Simulation summary

compound, symmetry, system, method, remark, result, lab value
cubic perovskite SrGeO3, -, -, DFT (r2SCAN), -, degree of elongation of the equilibrium particle shape 1; Wulff shape flatness 1; dominant facet family's share of the equilibrium crystal shape (ECS) area 100 %; weighted surface energy γ̄ (Wulff shape) 1.004 J/m²; E_form (5 nm NP) -2.350 eV atom⁻¹; sphericity of the equilibrium crystal shape 0.95, -
hexagonal Al4SiC4, -, -, DFT (r2SCAN), -, E_form -0.19 eV atom⁻¹, -
rock-salt LuBi, -, -, r2SCANh, -, total magnetic moment per atom 0.00 μB/atom, -
tetragonal Pb8Zr4Ti3SiO24(110) surface, "I4mm, No. 107", -, DFT (r2SCAN), -, surface formation energy 0.84 J/m², -
trigonal CoAs2O6, "P-31m, No. 162", -, DFT (r2SCAN), -, total magnetic moment per atom 0.00 μB/atom, -
tetragonal Fe5Ga2Si, "I4/mmm, No. 139", -, DFT (r2SCAN), -, E_form -0.12 eV atom⁻¹, -
tetragonal ZrNbSn, "I4/mmm, No. 139", -, DFT (r2SCAN), -, E_form -0.47 eV atom⁻¹, -
Ag2Cu2O3, I41/amd, -, DFT (r2SCAN), -, E_form -0.51 eV atom⁻¹, -
cubic HfTaRe2, "Fm-3m, No. 225", -, DFT (r2SCAN), -, degree of elongation of the equilibrium particle shape 1; Wulff shape flatness 1; weighted surface energy γ̄ (Wulff shape) 3.235 J/m²; E_form (5 nm NP) -0.024 eV atom⁻¹; sphericity of the equilibrium crystal shape 0.97, -
HfZr4N5, R-3m, -, DFT (r2SCAN), -, E_form -1.94 eV atom⁻¹, -
orthorhombic LiMnAsO4, "Pnma, No. 62", -, r2SCAN+U, -, bulk elastic modulus 83 GPa, -
L12 LuAl3(221) surface, -, -, DFT (r2SCAN), -, work function Φ 3.93 eV, -
CuAu8, I4/mmm, -, DFT (r2SCAN), -, rigidity modulus 21 GPa; elastic modulus 59 GPa, -
tetragonal K2V3O8, "P4bm, No. 100", -, r2SCAN+U, -, crystallographic density D_x 2.87 g/cc; ΔE vs. competing phases -16 meV/atom, -
monoclinic AgRhTe4(010) surface, "P2_1/c, No. 14", -, RPBE, "on (010), next to Te", dissociative adsorption barrier of gas-phase O2 (RPBE) 0.78 eV, -
tetragonal In2SbTe(210) surface, "P4/mmm, No. 123", -, r2SCAN+rVV10, -, surface formation energy 0.53 J/m², -
ferroelectric LiTaO3, R3c, -, G0W0 with spin-orbit coupling, -, theoretical E_g 5.77 eV, band gap 4.7 eV
Zn2Sn2As3P, C2, (201) surface, DFT (r2SCAN), -, surface formation energy 0.78 J/m², -
tetragonal V2Fe3Pt3(001) surface, "P4/mmm, No. 123", slab: large, RPBE, -, oxygen adsorption energy calculated with the RPBE functional -0.702 eV, -
triclinic Sr16Sc7ZrW8O48, "P1, No. 1", -, r2SCAN+U, -, rigidity modulus 78 GPa; elastic modulus 201 GPa, -
Zr4Ta2C5, P-3m1, -, DFT (r2SCAN), -, total magnetic moment per atom 0.00 μB/atom, -
weberite-type Cd2Sb2O7(110) surface, -, -, DFT (r2SCAN), may be polar, surface formation energy 1.53 J/m², -
orthorhombic MgSiSbP, "I2_12_12_1, No. 24", -, r2SCANh, -, theoretical minimum direct energy gap 1.50 eV; crystallographic density D_x 3.42 g/cc; ΔE vs. competing phases 113 meV/atom, -
tetragonal TlAg7Zn16B8O32, "I-42m, No. 121", -, r2SCANh, -, E_form -1.65 eV atom⁻¹, -
Nb6Pd7Al16, Fm-3m, (100) surface, r2SCAN+rVV10, -, surface formation energy 1.81 J/m², -
monoclinic Na3TlBr6, "P2_1/c, No. 14", -, r2SCAN+rVV10, -, E_form -1.29 eV atom⁻¹, -
cubic Ge3P4, "P-43m, No. 215", -, r2SCAN+rVV10, -, splitting between the lowest and next conduction bands at the conduction band minimum 0.00 eV; smallest separation ΔE_min to the next band for near-edge hole states 0.00 eV; effective hole mass m_h* along the direction of smallest mass 0.38 m_e; largest principal effective mass of holes 0.38 m_e; splitting between the spin-up and spin-down valence band maxima 0.00 eV; energy separation between the highest and second-highest valence bands at the VBM k-point 0.62 eV, -
rhombohedral SmAg3Se3, "R-3, No. 148", -, DFT (r2SCAN), -, crystallographic density D_x 6.95 g/cc; ΔE vs. competing phases 13 meV/atom, -
orthorhombic Bi3SiS6, "Cmc2_1, No. 36", -, hybrid DFT (HSE06), -, theoretical E_g 0.00 eV, -
triclinic Ga8Ta7VF48, "P1, No. 1", -, DFT (r2SCAN), -, cell volume per atom 16.7 Å³ per atom, -
tetragonal AgMg2GaTe4, "I-42m, No. 121", -, HSEsol, -, cell volume per atom 31.4 Å³ per atom, -
monoclinic NaGdBr4, "P2/c, No. 13", -, r2SCAN+rVV10, -, crystallographic density D_x 4.33 g/cc; ΔE vs. competing phases 27 meV/atom; cohesive energy 3.88 eV atom⁻¹, -